First-principles data

We ran r²SCAN on hexagonal LaAu₂In [#194] and found that its modulus of elasticity in shear is 27.7 GPa, its elastic modulus is 75.2 GPa, its ν is 0.36, its crystal density is 11.3 g cm⁻³, its hydrostatic bulk modulus is 86.6 GPa and its universal elastic anisotropy index is 0.01.
When hexagonal Nb₄SnB₃ [#194] is calculated with r²SCAN, the modulus of elasticity in shear is 122 GPa, the elastic modulus is 302 GPa, the ν is 0.24, the crystal density is 7.58 g cm⁻³, the hydrostatic bulk modulus is 193 GPa and the universal elastic anisotropy index is 0.14.
When K3RuO3 [Cmcm] is calculated with r²SCAN, the modulus of elasticity in shear is 17.0 GPa, the elastic modulus is 43.9 GPa, the ν is 0.29, the crystal density is 3.20 g cm⁻³, the hydrostatic bulk modulus is 34.8 GPa and the universal elastic anisotropy index is 0.46.
When monoclinic HfSnSe₄ [#10] is calculated with r2SCAN+rVV10, the modulus of elasticity in shear is 18.7 GPa, the elastic modulus is 47.1 GPa, the ν is 0.26, the crystal density is 6.53 g cm⁻³, the hydrostatic bulk modulus is 26.2 GPa and the universal elastic anisotropy index is 3.3.